Simulation summary

r2SCAN on r2SCAN+rVV10 geometries gives a freestanding anatase (I41/amd) TiO2 (112) slab with 6 cation layers (with 1 HCl taken up on each face per 29 Å² cell) (remark: not checked against measurements; these methods wrongly put other TiO2 phases below rutile) an energy relative to the bulk rutile (P42/mnm) phase and free HCl at 0 K of 66.4 meV per cation and an energy of the crystal that it was cut from relative to the bulk rutile (P42/mnm) phase of -42.5 meV per cation.